1. YAlGeO₅(130) slab (#55): r²SCAN surface energy σ 1.57 J/m^2